- CH₂C(C)CC(CH)CH adsorbed on the Ru(101̄5) surface: rev-vdW-DF2 total net Bader charge summed over the adsorbate atoms -1.58 e, work-function difference between the surface with and without the adsorbate, one adsorbate per 1.35 nm² -0.25 eV, highest unscaled harmonic adsorbate frequency ω_max 3055 cm-1